{"compound": "the gas-phase dissociation WFCl3 → WFCl2 + Cl", "method": "B2GP-PLYP-D3(BJ)//ωB97X-D3(BJ)", "remark": "not checked against measurements", "D_0 [eV]": 3.85}
{"compound": "the gas-phase dissociation MoBr(CO) → Mo(CO) + Br", "method": "PBE0-D3(BJ)//ωB97X-D3(BJ)", "remark": "not checked against measurements", "D_0 [eV]": 4.17}